Calculated properties

## Ni5SnB (P4/mmm, no. 123)
r2SCAN results
unscreened Drude ħω_p: 3.63 eV
lowest plasmon energy: 16.70 eV
localised surface plasmon Q factor (−ε_1/ε_2) for 633 nm light: 0.08
total solar absorptance of an opaque surface: 38 %
visible light transmittance of a 10 nm film: 19 %
hyperbolic spectral bandwidth Δ(ħω): 0.00 eV

## HfTiPdAu (P4mm)
r2SCAN results
unscreened Drude ħω_p: 3.87 eV
minimum unscreened plasma energy over polarizations: 3.19 eV
lowest plasmon energy: 12.33 eV
localised surface plasmon Q factor (−ε_1/ε_2) for 633 nm light: 0.04
total solar absorptance of an opaque surface: 44 %
visible light transmittance of a 10 nm film: 26 %

## YPt4Al3 (R-3m, no. 166)
r2SCAN results
unscreened Drude ħω_p: 5.07 eV
minimum unscreened plasma energy over polarizations: 3.66 eV
lowest plasmon energy: 18.81 eV
localised surface plasmon Q factor (−ε_1/ε_2) for 633 nm light: 0.49
total solar absorptance of an opaque surface: 35 %
visible light transmittance of a 10 nm film: 24 %

## CrRh5Pt2 (I4/mmm, no. 139)
r2SCAN results
unscreened Drude ħω_p: 6.74 eV
minimum unscreened plasma energy over polarizations: 6.09 eV
localised surface plasmon Q factor (−ε_1/ε_2) for 633 nm light: 0.76
total solar absorptance of an opaque surface: 22 %
visible light transmittance of a 10 nm film: 11 %
hyperbolic spectral bandwidth Δ(ħω): 0.00 eV

## ordered IrIn0.5Al0.5 (P4/mmm, no. 123)
r2SCAN results
unscreened Drude ħω_p: 6.12 eV
minimum unscreened plasma energy over polarizations: 5.73 eV
lowest plasmon energy: 19.55 eV
total solar absorptance of an opaque surface: 43 %
visible light transmittance of a 10 nm film: 37 %
hyperbolic spectral bandwidth Δ(ħω): 0.00 eV

## Ca5Pd4Au (P4/mmm, no. 123)
r2SCAN results
unscreened Drude ħω_p: 4.69 eV
minimum unscreened plasma energy over polarizations: 4.36 eV
lowest plasmon energy: 10.01 eV
localised surface plasmon Q factor (−ε_1/ε_2) for 633 nm light: 1.5
total solar absorptance of an opaque surface: 31 %
visible light transmittance of a 10 nm film: 49 %

## TiTaSi (Fddd, no. 70)
r2SCAN results
unscreened Drude ħω_p: 3.23 eV
minimum unscreened plasma energy over polarizations: 2.11 eV
lowest plasmon energy: 20.29 eV
total solar absorptance of an opaque surface: 45 %
visible light transmittance of a 10 nm film: 20 %
hyperbolic spectral bandwidth Δ(ħω): 0.00 eV

## YAgAu4Al2 (R-3m, no. 166)
r2SCAN results
unscreened Drude ħω_p: 5.82 eV
minimum unscreened plasma energy over polarizations: 4.31 eV
lowest plasmon energy: 12.36 eV
localised surface plasmon Q factor (−ε_1/ε_2) for 633 nm light: 1.2
total solar absorptance of an opaque surface: 28 %
visible light transmittance of a 10 nm film: 35 %

## CaRuGe (P4/nmm)
r2SCAN results
unscreened Drude ħω_p: 2.21 eV
minimum unscreened plasma energy over polarizations: 1.08 eV
lowest plasmon energy: 5.97 eV
total solar absorptance of an opaque surface: 52 %
visible light transmittance of a 10 nm film: 33 %
hyperbolic spectral bandwidth Δ(ħω): 0.06 eV

## ZrAgZnSn (Pmmm, no. 47)
r2SCAN results
unscreened Drude ħω_p: 4.80 eV
minimum unscreened plasma energy over polarizations: 4.12 eV
lowest plasmon energy: 13.57 eV
total solar absorptance of an opaque surface: 47 %
visible light transmittance of a 10 nm film: 21 %
hyperbolic spectral bandwidth Δ(ħω): 0.00 eV

## Ba3Ir2Si4 (C2/m, no. 12)
r2SCAN results
unscreened Drude ħω_p: 2.69 eV
minimum unscreened plasma energy over polarizations: 1.68 eV
lowest plasmon energy: 12.30 eV
total solar absorptance of an opaque surface: 54 %
visible light transmittance of a 10 nm film: 50 %
hyperbolic spectral bandwidth Δ(ħω): 0.00 eV

## BaPd5In2 (Immm, no. 71)
r2SCAN results
unscreened Drude ħω_p: 4.00 eV
minimum unscreened plasma energy over polarizations: 3.38 eV
localised surface plasmon Q factor (−ε_1/ε_2) for 633 nm light: 0.19
total solar absorptance of an opaque surface: 40 %
visible light transmittance of a 10 nm film: 24 %
hyperbolic spectral bandwidth Δ(ħω): 0.00 eV

## YCo2Sb2 (P4/nmm, no. 129)
r2SCAN results
unscreened Drude ħω_p: 4.04 eV
minimum unscreened plasma energy over polarizations: 3.27 eV
lowest plasmon energy: 16.90 eV
total solar absorptance of an opaque surface: 50 %
visible light transmittance of a 10 nm film: 34 %
hyperbolic spectral bandwidth Δ(ħω): 0.00 eV

## Ti4Ir3Cu (Fmmm, no. 69)
r2SCAN results
unscreened Drude ħω_p: 3.96 eV
minimum unscreened plasma energy over polarizations: 3.24 eV
lowest plasmon energy: 14.09 eV
total solar absorptance of an opaque surface: 42 %
visible light transmittance of a 10 nm film: 26 %
hyperbolic spectral bandwidth Δ(ħω): 0.00 eV

## NdPdGa (Pnma)
r2SCAN results
unscreened Drude ħω_p: 3.26 eV
minimum unscreened plasma energy over polarizations: 2.81 eV
lowest plasmon energy: 12.97 eV
localised surface plasmon Q factor (−ε_1/ε_2) for 633 nm light: 0.33
total solar absorptance of an opaque surface: 39 %
visible light transmittance of a 10 nm film: 34 %

## Th2Pd2In (P4/mbm, no. 127)
r2SCAN results
unscreened Drude ħω_p: 3.57 eV
minimum unscreened plasma energy over polarizations: 3.20 eV
lowest plasmon energy: 12.97 eV
localised surface plasmon Q factor (−ε_1/ε_2) for 633 nm light: 0.09
total solar absorptance of an opaque surface: 41 %
visible light transmittance of a 10 nm film: 26 %

## Y2PdZn (P4/mmm)
r2SCAN results
unscreened Drude ħω_p: 4.47 eV
minimum unscreened plasma energy over polarizations: 4.20 eV
lowest plasmon energy: 11.98 eV
localised surface plasmon Q factor (−ε_1/ε_2) for 633 nm light: 0.61
total solar absorptance of an opaque surface: 41 %
visible light transmittance of a 10 nm film: 45 %

## TaWMo2 (P4/mmm, no. 123)
r2SCAN results
unscreened Drude ħω_p: 7.41 eV
lowest plasmon energy: 11.98 eV
localised surface plasmon Q factor (−ε_1/ε_2) for 633 nm light: 0.13
total solar absorptance of an opaque surface: 36 %
visible light transmittance of a 10 nm film: 21 %
hyperbolic spectral bandwidth Δ(ħω): 0.00 eV

## ordered BiSb0.5As0.5 (R3m, no. 160)
r2SCAN+rVV10 results
unscreened Drude ħω_p: 2.16 eV
minimum unscreened plasma energy over polarizations: 2.00 eV
lowest plasmon energy: 15.11 eV
interband absorption onset energy: 0.46 eV
total solar absorptance of an opaque surface: 46 %
visible light transmittance of a 10 nm film: 11 %

## anyuiite (AuPb2)
r2SCAN results
unscreened Drude ħω_p: 5.75 eV
minimum unscreened plasma energy over polarizations: 5.39 eV
lowest plasmon energy: 11.64 eV
localised surface plasmon Q factor (−ε_1/ε_2) for 633 nm light: 0.30
total solar absorptance of an opaque surface: 30 %
visible light transmittance of a 10 nm film: 14 %

## Cu5Ag (Cmmm, no. 65)
r2SCAN results
unscreened Drude ħω_p: 8.81 eV
minimum unscreened plasma energy over polarizations: 8.71 eV
localised surface plasmon Q factor (−ε_1/ε_2) for 633 nm light: 1.4
total solar absorptance of an opaque surface: 19 %
visible light transmittance of a 10 nm film: 42 %
hyperbolic spectral bandwidth Δ(ħω): 0.00 eV

## Sc2Ni3Zn (P63/mmc)
r2SCAN results
unscreened Drude ħω_p: 3.88 eV
minimum unscreened plasma energy over polarizations: 3.19 eV
lowest plasmon energy: 13.51 eV
localised surface plasmon Q factor (−ε_1/ε_2) for 633 nm light: 0.52
total solar absorptance of an opaque surface: 36 %
visible light transmittance of a 10 nm film: 22 %

## V8Al4C3N (P-3m1, no. 164)
r2SCAN results
unscreened Drude ħω_p: 3.88 eV
minimum unscreened plasma energy over polarizations: 1.65 eV
lowest plasmon energy: 13.54 eV
total solar absorptance of an opaque surface: 48 %
visible light transmittance of a 10 nm film: 25 %
hyperbolic spectral bandwidth Δ(ħω): 0.00 eV

## Ag5Zn4Sn (P4/mmm, no. 123)
r2SCAN results
unscreened Drude ħω_p: 7.69 eV
minimum unscreened plasma energy over polarizations: 6.82 eV
lowest plasmon energy: 10.87 eV
localised surface plasmon Q factor (−ε_1/ε_2) for 633 nm light: 1.7
total solar absorptance of an opaque surface: 17 %
visible light transmittance of a 10 nm film: 26 %